DFT results

With r2SCAN meta-GGA, we obtain for Ir2Zn2B (001) (Cmcm) (top layer Ir2ZnB, then Zn and, on the other side, top layer Zn, then IrZnB) a mean surface energy of 1.88 J/m² and a mean tensile surface stress averaged over directions of -0.7 N/m. With r2SCAN+rVV10, we obtain for Cd2ZnSe3 (132) (Imm2) (top layer Se, then Cd2ZnSe) a mean surface energy of 0.49 J/m² and a mean tensile surface stress averaged over directions of 0.3 N/m. With r2SCAN meta-GGA, we obtain for La3Pt4Ga4 (001) (Immm) (top layer La, then 2 Ga and, on the other side, top layer LaPt2, then La) a mean surface energy of 1.18 J/m² and a mean tensile surface stress averaged over directions of 1.1 N/m. Calculations on Sr2AuGa7 (001) (P4mm) (top layer a half layer of Sr, then Ga, 2 Ga and Au and, on the other side, top layer a half layer of Sr, then Ga) with r2SCAN meta-GGA yield a mean surface energy of 1.03 J/m² and a mean tensile surface stress averaged over directions of 0.4 N/m. With r2SCAN meta-GGA, we obtain for CeMgGa (0001) (P-62m) (top layer Ce3Ga, then Mg3Ga2 and, on the other side, top layer Mg3Ga2, then Ce3Ga) a mean surface energy of 1.12 J/m² and a mean tensile surface stress averaged over directions of 0.7 N/m. Calculations on PrAgPb (0001) (P63mc) (top layer a half layer of Pr, then Ag and, on the other side, top layer a half layer of Pr, then Pb) with r2SCAN meta-GGA yield a mean surface energy of 1.12 J/m² and a mean tensile surface stress averaged over directions of -0.1 N/m. With r2SCAN meta-GGA, we obtain for BeCdSi2P4 (001) (I-4) (top layer a half layer of P, then CdSi and, on the other side, top layer a half layer of P, then BeSi) a mean surface energy of 1.21 J/m², a filled surface states above valence top of 0.42 eV, an empty surface states below conduction bottom of 0.80 eV and a mean tensile surface stress averaged over directions of 1.4 N/m. With r2SCAN meta-GGA, we obtain for MgAg2In (111) (Fm-3m) (top layer a half layer of Ag, then Mg and, on the other side, top layer a half layer of Ag, then In) a mean surface energy of 0.97 J/m² and a mean tensile surface stress averaged over directions of 1.1 N/m. Calculations on Ni2Co3O8 (001) (C2/m) (top layer 2 O, then 2 Co and, on the other side, top layer 2 O, then Ni) with r2SCAN meta-GGA yield a mean surface energy of 1.39 J/m² and a mean tensile surface stress averaged over directions of 0.7 N/m. With r2SCAN meta-GGA, we obtain for Pd3B (10-10) (P6322) (top layer 2 Pd, then Pd2B and, on the other side, top layer Pd2B, then Pd2B) a mean surface energy of 1.70 J/m² and a mean tensile surface stress averaged over directions of 1.2 N/m. With r2SCAN meta-GGA, we obtain for the (110) surface of Cu2ZnSnSe4 (I-42m) (ending in Cu2Se2 over ZnSnSe2 and, on the other side, ending in ZnSnSe2 over Cu2Se2) a mean surface energy of 0.45 J/m² and a mean tensile surface stress averaged over directions of 0.6 N/m. Calculations on the (11-20) surface of Ag5Pb2O6 (P-31m) (ending in Ag (out of Ag3Pb2) over 2 O and, on the other side, ending in O over Ag2Pb2 (out of Ag3Pb2) and O) with r2SCAN meta-GGA yield a mean surface energy of 0.56 J/m² and a mean tensile surface stress averaged over directions of 0.7 N/m. With r2SCAN meta-GGA, we obtain for Mg2RhPt (100) (Fm-3m) (top layer RhPt, then 2 Mg and, on the other side, top layer 2 Mg, then RhPt) a mean surface energy of 1.98 J/m² and a mean tensile surface stress averaged over directions of 0.7 N/m. Calculations on CoRu7 (0001) (P-6m2) (top layer 4 Ru, then CoRu3 and, on the other side, top layer CoRu3, then 4 Ru) with r2SCAN meta-GGA yield a mean surface energy of 2.69 J/m² and a mean tensile surface stress averaged over directions of 3.3 N/m. Calculations on eta-Ti3NiAl2N (100) (top layer Ti, then 2 Al and, on the other side, top layer 4 Ti, then Ti) with r2SCAN meta-GGA yield a mean surface energy of 2.55 J/m² and a mean tensile surface stress averaged over directions of 0.9 N/m. With r2SCAN meta-GGA, we obtain for the (010) surface of AlVO4 (P-1) (ending in O over AlVO (out of Al2VO2), O and O and, on the other side, ending in O over AlO (out of Al2VO2), V, O, O and O) a mean surface energy of 0.78 J/m², a filled surface states above valence top of 0.45 eV and a mean tensile surface stress averaged over directions of 1.1 N/m. Calculations on Ba3Mn2IrO9 (10-11) (R-3m) (top layer BaO, then Ba and, on the other side, top layer Ba, then O) with r2SCAN meta-GGA yield a mean surface energy of 0.78 J/m² and a mean tensile surface stress averaged over directions of 1.0 N/m. Calculations on NbBe12 (101) (I4/mmm) (top layer Be, then 4 Be and, on the other side, top layer Be, then NbBe4) with r2SCAN meta-GGA yield a mean surface energy of 2.39 J/m² and a mean tensile surface stress averaged over directions of 1.6 N/m. With r2SCAN meta-GGA, we obtain for Nb3Ga2 (211) (P4/mbm) (top layer Nb, then Nb and 2 Ga and, on the other side, top layer Nb, then 2 Ga) a mean surface energy of 2.29 J/m² and a mean tensile surface stress averaged over directions of 2.3 N/m. With r2SCAN meta-GGA, we obtain for Ba6Pd2Ag (10-10) (P-31m) (top layer Ba2Ag, then Ba2Pd and, on the other side, top layer Ba2Pd, then Ba2Pd) a mean surface energy of 0.46 J/m² and a mean tensile surface stress averaged over directions of 0.1 N/m. Calculations on Fe2Rh4ZnGa (100) (P4/mmm) (top layer FeRh2Zn, then FeRh2Ga and, on the other side, top layer FeRh2Ga, then FeRh2Zn) with r2SCAN meta-GGA yield a mean surface energy of 2.18 J/m² and a mean tensile surface stress averaged over directions of 2.7 N/m. With r2SCAN meta-GGA, we obtain for Y4Ag3Au (001) (P4/mmm) (top layer Ag, then Y, Ag, Y and Au and, on the other side, top layer Y, then Ag, Y and Au) a mean surface energy of 1.27 J/m² and a mean tensile surface stress averaged over directions of 0.7 N/m. Calculations on Fe5CoAl6 (001) (P2/m) (top layer FeCoAl2, then 2 Al and, on the other side, top layer 2 Al, then 2 Fe) with r2SCAN meta-GGA yield a mean surface energy of 1.88 J/m² and a mean tensile surface stress averaged over directions of 1.5 N/m. Calculations on the (100) surface of TiV3N4 (Pm-3m) (ending in V2N2 over TiVN2 and, on the other side, ending in TiVN2 over V2N2) with r2SCAN meta-GGA yield a mean surface energy of 1.43 J/m² and a mean tensile surface stress averaged over directions of 4.3 N/m.